Pd7Pt2 [P-31m] by DFT-r2SCAN -> ωp 6.26 eV, root-mean-square Fermi velocity 3.81 ×10⁵ m/s, bulk resistivity × electron mean free path 6.16 ×10⁻¹⁶ Ω m², smallest principal plasma frequency 6.21 eV, ωp,max 6.28 eV, product of resistivity and electron mean free path along the most favourable axis 6.16 ×10⁻¹⁶ Ω m²
FePd9Sn2 [P4/mmm] by DFT-r2SCAN -> d ln M/d ln V 0.10, hydrostatic bulk modulus 172 GPa
Rh2Zn3Ga2 [C2/m] by DFT-r2SCAN -> average Bader volume of Rh 17.5 Å³, average Bader volume of Zn 12.0 Å³, average Bader volume of Ga 12.7 Å³
La3CrWO6S3 [P6_3/m] by DFT-r2SCAN -> absolute value of the spin moment μS at the Cr site (SOC included) 2.54 μB
Cs2CrCl4 [I4/mmm] by r²SCAN+U+rVV10 -> bulk modulus 23 GPa
LaNi3Pt2 [P6/mmm] by DFT-r2SCAN -> interband ε2 at 3 eV 12, interband ε2 at 5 eV 7.0
TlSc2IO8 [Cmmm] by DFT-r2SCAN -> average Bader volume of Tl 15.6 Å³, average Bader volume of Sc 8.7 Å³, average Bader volume of I 8.2 Å³, average Bader volume of O 13.5 Å³
MgNbRu2 [P4/mmm], 99Ru Mössbauer parameters by DFT-r2SCAN -> Ru Mössbauer shift δ (w.r.t. Ru metal) -0.17 mm/s, Mössbauer quadrupole coupling of ruthenium -0.44 mm/s, main component Vzz of the EFG tensor at Ru -5.65 ×10²¹ V/m², quadrupole asymmetry parameter for ruthenium 0.01